DFT results

r²SCAN run on BaHf5Sn3 in C2/m finished: E_form = -0.36 eV per atom
r²SCAN run on ZnHfN in Pc, no. 7, non-spin-polarized finished: E_form = -1.20 eV per atom
HSE06 run on CaVO3 in P4mm finished: E_form = -2.86 eV per atom
r²SCAN run on SrPrFe2O5F in Imm2, no. 44 finished: E_form = -2.72 eV per atom
r²SCAN run on LiMgGaAlPbBi in Pm, no. 6 finished: E_form = -0.22 eV per atom
r2SCAN+rVV10 run on Cu3Sb2 in P-3 finished: E_form = 0.10 eV per atom
r²SCAN run on Ba3Sr6La6Al6Re4O35 in C2/m, no. 12 finished: E_form = -3.04 eV per atom
r2SCAN+rVV10 run on Mn5PtAs2 in P4mm, no. 99 finished: E_form = -0.24 eV per atom
r²SCAN run on La2Rh3C2 in P1, no. 1, non-spin-polarized finished: E_form = -0.52 eV per atom
r²SCAN run on YIn3O6 in P2_1/m, no. 11 finished: E_form = -2.31 eV per atom
r²SCAN run on LiMnPtSn in F-43m, no. 216 finished: E_form = -0.62 eV per atom
r2SCAN+D4 run on ordered Hf0.5Zr0.5PtGe0.5Si0.5 in P2_1/m, no. 11 finished: E_form = -1.12 eV per atom